{"compound": "Li5FBr4", "space_group": "No. 139", "method": "SevenNet-0 (machine-learned potential)", "heat of formation [eV atom⁻¹]": -1.7}